First-principles data

Crystal, Case, Functional, Remark, Result
clean Ta(110), "reaction NH2* → NH* + H* (ligand's decomposition on a metal; following NH3 → NH2* + H), lateral cell area of 1.23 nm²", transition-state theory on rev-vdW-DF2//r²SCAN+rVV10, not checked against measurements, lg(k/s⁻¹) at 100 °C 11.0; lg(k/s⁻¹) at 200 °C 11.2; lg(k/s⁻¹) at 300 °C 11.4; lg(k/s⁻¹) at 400 °C 11.5
bare Al(111), "reaction Et* → CH2=CH2* + H* (ligand's decomposition on a metal; following C2H6 → Et* + H), 1.10 nm² cell", transition-state theory on r²SCAN+rVV10, -, lg(k/s⁻¹) at 100 °C -5.7; lg(k/s⁻¹) at 200 °C -1.7; lg(k/s⁻¹) at 300 °C 0.9; lg(k/s⁻¹) at 400 °C 2.7
α-cristobalite SiO2(101) surface with a single-silanol density of 4.9 nm⁻², "reaction O-H* + Fe(iPr-amd)2 → O-Fe(iPr-amd)* + HiPr-amd (first ligand exchange; iPr-amd = N,N'-diisopropylacetamidinato), lateral cell area of 1.63 nm²", transition-state theory on r²SCAN+rVV10, this method missed its lab check on barriers; the products lie above the transition state, "lg(k/s⁻¹), adsorbed state → TS, at 100 °C 10.0; lg(k/s⁻¹), adsorbed state → TS, at 200 °C 10.6; lg(k/s⁻¹), adsorbed state → TS, at 300 °C 10.9; lg(k/s⁻¹), adsorbed state → TS, at 400 °C 11.1"
adsorbate-free β-Si3N4(0001), "etch step *NH2 + *NH → *N + NH3(g) (NH3 forming from NH2 and a neighbouring NH; once the site has reacted with 3 HBr), 1.50 nm² slab model", transition-state theory on rev-vdW-DF2//r²SCAN+rVV10, "not checked against measurements; the initial surface may have a lower form; the products lie above the transition state; the surface is metastable, as it has a lower form", common logarithm of the barrier-crossing rate coefficient in s⁻¹ at 25 °C -3.8; common logarithm of the barrier-crossing rate coefficient in s⁻¹ at 250 °C 3.5; common logarithm of the barrier-crossing rate coefficient in s⁻¹ at 600 °C 7.4
"Si(100)-(2×1), with one OH and one H on each dimer, and every OH on the same side of the row", "reaction O-H* + AlMe2(OiPr) → O-AlMe(OiPr)* + CH4 (first ligand exchange), 1.18 nm² cell", transition-state theory on r²SCAN+rVV10, this method missed its lab check on barriers, log10(kf/s⁻¹) at 100 °C starting from the adsorbed pre-reaction complex 3.6; log10(kf/s⁻¹) at 200 °C starting from the adsorbed pre-reaction complex 5.4; log10(kf/s⁻¹) at 300 °C starting from the adsorbed pre-reaction complex 6.7; log10(kf/s⁻¹) at 400 °C starting from the adsorbed pre-reaction complex 7.5
otherwise clean InN(10-10), "reaction Al(CH3)2* → AlCH3* + CH3* (decomposition of an adsorbed fragment; the group's CH3 moves to a surface In atom that is three or more bonds from its site, and its Al atom bonds to a surface N atom that is two bonds from its site) at two bonded surface atoms (In-H and N-Al(CH3)2), 1.61 nm² cell", transition-state theory on rev-vdW-DF2//r²SCAN+rVV10, r2SCAN+rVV10 missed its lab check on barriers, log10 of the rate coefficient in s⁻¹ for the barrier crossing out of an intermediate at 400 °C 11.4; log10 of the rate coefficient in s⁻¹ for the barrier crossing out of an intermediate at 550 °C 11.6; log10 of the rate coefficient in s⁻¹ for the barrier crossing out of an intermediate at 700 °C 11.7
hydroxylated rutile-phase SnO2(110) bearing 4.7 terminal and 4.7 bridging OH groups per nm², "reaction OH* + AcOH → OAc* + H2O (surface group's replacement), lateral cell area of 1.29 nm²", transition-state theory on HSE06-D3(BJ)//r²SCAN+rVV10, not checked against measurements; sensitive to the slab's thickness, "lg(k/s⁻¹), adsorbed state → TS, at 300 °C 3.1; lg(k/s⁻¹), adsorbed state → TS, at 400 °C 4.3"
"clean TiN(111), Ti-terminated", "etch step CH3F(g) → CH3 (on 3 Ti) + F (on 3 Ti) (CH3F breaking its C-F bond), A = 0.93 nm² per surface cell", transition-state theory on r²SCAN+rVV10, not checked against measurements; its electronic state is in doubt; r2SCAN+rVV10's magnetism here may be an artefact, "log10 of the rate coefficient in s⁻¹ for crossing the activation barrier from the adsorbed state, 25 °C 9.3; log10 of the rate coefficient in s⁻¹ for crossing the activation barrier from the adsorbed state, 250 °C 10.9; log10 of the rate coefficient in s⁻¹ for crossing the activation barrier from the adsorbed state, 600 °C 11.8"
clean W(110), "reaction F* + H* → HF (ligand's removal by adsorbed hydrogen; following HF → F* + H*), lateral cell area of 1.13 nm²", transition-state theory on rev-vdW-DF2//r²SCAN+rVV10, not checked against measurements; the products lie above the transition state, lg(k/s⁻¹) at 100 °C -8.7; lg(k/s⁻¹) at 200 °C -4.1; lg(k/s⁻¹) at 300 °C -1.0; lg(k/s⁻¹) at 400 °C 1.1
Cl/Si0.5Ge0.5(100)-(2×1) at a coverage of one Cl on each dimer atom, "etch step (*Si)SiCl3 → *SiCl + SiCl2(g) (SiCl2 leaving; once the site has reacted with 2 HCl), at the Si that loses its 2.04 Å and 2.38 Å bonds, starting from Cl at 2.04, 2.04, 2.04 Å and Si at 2.38 Å, 1.22 nm² surface cell", transition-state theory on HSE06-D3(BJ)//r²SCAN+rVV10 with a ωB97M-V cluster correction, r2SCAN+rVV10 missed its lab check on barriers; includes the strain of a crowded layer; one random arrangement of the alloy, common logarithm of the barrier-crossing rate coefficient in s⁻¹ at 25 °C -15.7; common logarithm of the barrier-crossing rate coefficient in s⁻¹ at 250 °C -3.3; common logarithm of the barrier-crossing rate coefficient in s⁻¹ at 600 °C 3.3
otherwise adsorbate-free InSb(110) surface, "reaction Cl* + H* → HCl(g) (recombinative desorption) at two top atoms that face each other across a trough (In-Cl and Sb-H), lateral cell area of 1.80 nm²", transition-state theory on ωB97M-V//r²SCAN+rVV10, r2SCAN+rVV10 missed its lab check on barriers; the products lie above the transition state, lg(k/s⁻¹) at 300 °C 6.9; lg(k/s⁻¹) at 400 °C 7.7; lg(k/s⁻¹) at 500 °C 8.3
hydroxylated monoclinic HfO2(001) surface bearing 7.6 bridging OH per nm², "reaction O-H* + O-Zr(NMe2)3* → (O)2Zr(NMe2)2* + HNMe2 (later ligand exchange; following O-H* + Zr(NMe2)4 → O-Zr(NMe2)3* + HNMe2; the grafted Zr is bonded to two O and one OH of the surface), lateral cell size 1.06 nm²", transition-state theory on rev-vdW-DF2//r²SCAN+rVV10, r2SCAN+rVV10 missed its lab check on barriers, log₁₀[k(100 °C)/s⁻¹] for the barrier-crossing step 7.5; log₁₀[k(200 °C)/s⁻¹] for the barrier-crossing step 8.5; log₁₀[k(300 °C)/s⁻¹] for the barrier-crossing step 9.2; log₁₀[k(400 °C)/s⁻¹] for the barrier-crossing step 9.6
"hydroxylated hexagonal La2O3(0001), with 10.0 OH per nm²", "reaction O-H* + O-AlMe(OiPr)* → (O)2Al(OiPr)* + CH4 (later ligand exchange; following O-H* + AlMe2(OiPr) → O-AlMe(OiPr)* + CH4; the grafted Al is bonded to one O and one OH of the surface), 1.20 nm² cell", transition-state theory on ωB97M-V//r²SCAN+rVV10, r2SCAN+rVV10 missed its lab check on barriers; may be largely strain, lg(k/s⁻¹) at 100 °C -9.2; lg(k/s⁻¹) at 200 °C -4.5; lg(k/s⁻¹) at 300 °C -1.5; lg(k/s⁻¹) at 400 °C 0.7
otherwise H-covered Ge(001)-2×1, "reaction F* + H* → HF(g) (recombinative desorption) at the two atoms of one dimer (Ge-F and Sn-H), 2.56 nm² cell", transition-state theory on RPBE//r²SCAN+rVV10, r2SCAN+rVV10 missed its lab check on barriers, lg(k/s⁻¹) at 300 °C 0.1; lg(k/s⁻¹) at 400 °C 2.0; lg(k/s⁻¹) at 500 °C 3.4
(111)B-oriented GaAs with a clean 2×2 surface, "reaction Ga(C2H5)3(g) → Ga(C2H5)2* + C2H5* (dissociative adsorption) at two atoms of one trimer (bare As and bare As), lateral cell area of 1.66 nm²", transition-state theory on r²SCAN+rVV10, this method missed its lab check on barriers, "lg(k/s⁻¹), adsorbed state → TS, at 400 °C 2.6; lg(k/s⁻¹), adsorbed state → TS, at 550 °C 4.4; lg(k/s⁻¹), adsorbed state → TS, at 700 °C 5.7"
HfF4(100), "ligand transfer F* + AlCl3 → Cl* + AlFCl2, which hands Cl to a top Hf atom (originally bonded to 6 F), A = 1.52 nm² per surface cell", transition-state theory on rev-vdW-DF2//r²SCAN+rVV10, r2SCAN+rVV10 missed its lab check on barriers; the products lie above the transition state, "log10 of the rate coefficient in s⁻¹ for crossing the activation barrier from the adsorbed state, 150 °C 7.9; log10 of the rate coefficient in s⁻¹ for crossing the activation barrier from the adsorbed state, 250 °C 8.7; log10 of the rate coefficient in s⁻¹ for crossing the activation barrier from the adsorbed state, 350 °C 9.2"
hydroxylated α-Al2O3(0001) slab carrying 15.3 bridging OH groups per square nanometre, "reaction O-H* + Y(MeCp)3 → O-Y(MeCp)2* + MeCpH (first ligand exchange), lateral cell size 1.37 nm²", transition-state theory on rev-vdW-DF2//r²SCAN+rVV10, r2SCAN+rVV10 missed its lab check on barriers, log10(kf/s⁻¹) at 100 °C starting from the adsorbed pre-reaction complex -1.4; log10(kf/s⁻¹) at 200 °C starting from the adsorbed pre-reaction complex 1.7; log10(kf/s⁻¹) at 300 °C starting from the adsorbed pre-reaction complex 3.7; log10(kf/s⁻¹) at 400 °C starting from the adsorbed pre-reaction complex 5.1
otherwise adsorbate-free Ge(001)-(2×1), "reaction CH2* → CH* + H* (decomposition of an adsorbed fragment; the group's H moves to a surface Ge atom that is bonded to its site) bridging neighbouring atoms of two dimers in one row (Ge and Ge), lateral cell area of 2.56 nm²", transition-state theory on r²SCAN+rVV10, this method missed its lab check on barriers; the surface rearranged as it relaxed, lg(k/s⁻¹) at 300 °C -9.4; lg(k/s⁻¹) at 400 °C -6.0; lg(k/s⁻¹) at 500 °C -3.5
bare AlN(10-10), "etch step *NH2 + *NH → *N + NH3(g) (NH3 forming from NH2 and a neighbouring NH; once the site has reacted with 3 HBr), 0.93 nm² cell", transition-state theory on r²SCAN+rVV10, not checked against measurements; the initial surface may have a lower form; the products lie above the transition state, common logarithm of the barrier-crossing rate coefficient in s⁻¹ at 25 °C -37.4; common logarithm of the barrier-crossing rate coefficient in s⁻¹ at 250 °C -15.5; common logarithm of the barrier-crossing rate coefficient in s⁻¹ at 600 °C -3.8
otherwise hydrogen-terminated diamond(110), "reaction B(CH3)3(g) → B(CH3)2* + CH3* (dissociative adsorption) at two bonded surface atoms (bare C and bare C), lateral cell area of 1.07 nm²", transition-state theory on r²SCAN+rVV10, this method missed its lab check on barriers; a higher saddle may lie on the way, "lg(k/s⁻¹), adsorbed state → TS, at 700 °C 5.6; lg(k/s⁻¹), adsorbed state → TS, at 900 °C 6.8; lg(k/s⁻¹), adsorbed state → TS, at 1100 °C 7.6"
hydroxylated monoclinic ZrO2(-111) surface bearing 4.5 bridging OH per nm², "reaction O-H* + Zr(NEt2)4 → O-Zr(NEt2)3* + HNEt2 (first ligand exchange), lateral cell size 1.33 nm²", transition-state theory on HSE06-D3(BJ)//r²SCAN+rVV10, r2SCAN+rVV10 missed its lab check on barriers; a barrierless path may exist, log10(kf/s⁻¹) at 100 °C starting from the adsorbed pre-reaction complex 11.3; log10(kf/s⁻¹) at 200 °C starting from the adsorbed pre-reaction complex 11.6; log10(kf/s⁻¹) at 300 °C starting from the adsorbed pre-reaction complex 11.8; log10(kf/s⁻¹) at 400 °C starting from the adsorbed pre-reaction complex 11.9
(110) face of In0.5Ga0.5As with no preadsorbed species, "etch step *AsH2 + *AsH → *As + AsH3(g) (AsH3 forming from AsH2 and a neighbouring AsH; once the site has reacted with 3 HBr), 1.46 nm² slab model", transition-state theory on HSE06-D3(BJ)//r²SCAN+rVV10, not checked against measurements; a higher saddle may lie on the way; the alloy is an ordered stand-in; the initial surface may have a lower form, common logarithm of the barrier-crossing rate coefficient in s⁻¹ at 25 °C -18.5; common logarithm of the barrier-crossing rate coefficient in s⁻¹ at 250 °C -4.7; common logarithm of the barrier-crossing rate coefficient in s⁻¹ at 600 °C 2.8
otherwise H-terminated 3C-SiC(001)-(2×1) surface, "reaction PH3(g) → PH2* + H* (dissociative adsorption) at the two atoms of one dimer (bare Si and bare Si), lateral cell area of 1.52 nm²", transition-state theory on HSE06-D3(BJ)//r²SCAN+rVV10, r2SCAN+rVV10 missed its lab check on barriers, "lg(k/s⁻¹), adsorbed state → TS, at 1100 °C 11.2; lg(k/s⁻¹), adsorbed state → TS, at 1350 °C 11.5; lg(k/s⁻¹), adsorbed state → TS, at 1600 °C 11.6"
otherwise adsorbate-free AlSb(110) surface, "reaction C2H5* → H* + C2H4(g) (β-hydride elimination; the group's β H atom goes to a surface Sb atom that is bonded to its site) at two bonded surface atoms (Al-C2H5 and bare Sb), lateral cell area of 1.61 nm²", transition-state theory on rev-vdW-DF2//r²SCAN+rVV10, not checked against measurements; the products lie above the transition state, lg(k/s⁻¹) at 400 °C 0.5; lg(k/s⁻¹) at 550 °C 2.8; lg(k/s⁻¹) at 700 °C 4.4
Pd(111) bearing 1.0 terrace Br per nm², "etch step *PdBr + *Br → PdBr2(g) (the Pd is an adatom, and takes Br from the terrace), A = 1.05 nm² per surface cell", transition-state theory on r²SCAN+rVV10, not checked against measurements; a higher saddle may lie on the way; another form of the site takes a further ligand with no barrier; r2SCAN+rVV10's magnetism here may be an artefact; the products lie above the transition state; the saddle may be that of another motion, log10[k(25 °C)/s⁻¹] for crossing the barrier 11.7; log10[k(250 °C)/s⁻¹] for crossing the barrier 12.0; log10[k(600 °C)/s⁻¹] for crossing the barrier 12.1
amorphous Ta2O5 with 4.7 OH per nm², "etch step *Ta + *OH + HF(g) + HF(g) → *Ta-F + HF(g) + H2O(g) (HF turning OH into H2O, with a second HF as the proton's relay), at a site with one Ta that starts bonded to O at 1.88, O at 1.89, O at 1.90, O at 1.91 and O at 2.05 Å, 1.27 nm² cell", transition-state theory on r²SCAN+rVV10, "not checked against measurements; a barrierless path may exist; a higher saddle may lie on the way; a lower path may exist; one patch of a glass that a learned potential made; the products lie above the transition state; the surface is metastable, as it has a lower form", log₁₀[k(25 °C)/s⁻¹] for reaction from the adsorbed complex 4.5; log₁₀[k(250 °C)/s⁻¹] for reaction from the adsorbed complex 8.1; log₁₀[k(600 °C)/s⁻¹] for reaction from the adsorbed complex 10.1